With PET-OMat-S (machine-learned potential), we obtain for PdCoSe2 in R-3m (under biaxial strain of +1.2% in the (0001) plane) a volume of 18.9 Å³/atom.